| Crystal | Symmetry | Theory | Result |
|---|---|---|---|
| MgPd14Ga | P4/mmm | r²SCAN | mean Bader atomic volume of magnesium 5.2 Å3; mean Bader atomic volume of palladium 15.8 Å3; mean Bader atomic volume of gallium 11.7 Å3 |
| Fe₃Ru | P4/mmm, no. 123 | r²SCAN | mean Bader atomic volume of iron 11.3 Å3; mean Bader atomic volume of ruthenium 15.8 Å3 |
| La3Au2In4 | C2/m | r²SCAN | average interband contribution to Im(ε) in the 800–2500 nm range 30 |
| Cs2RbK3Br6 | C2/m | r2SCAN+rVV10 | average Bader charge of Cs 0.82 e; average Bader charge of Rb 0.84 e; average Bader charge of K 0.84 e; average Bader charge of Br -0.84 e |
| Sc2HfZr | R3m | r²SCAN | theoretical band gap with SOC 0.00 eV |
| OTe₂Y₂ | C2/m, no. 12 | r²SCAN | r2SCAN band gap without spin-orbit coupling 0.50 eV |
| Cu2NiSnS4 | P1 | r²SCAN | formation energy per atom -0.44 eV atom⁻¹ |
| Ba₆Pd₂Zn | P-31m, no. 162 | r²SCAN | modulus of rigidity (G) 7.8 GPa; Young's modulus 20.1 GPa; lateral contraction ratio ν 0.29; D_calc 4.27 g/cm^3; bulk modulus 16.2 GPa; universal anisotropy factor AU 0.10 |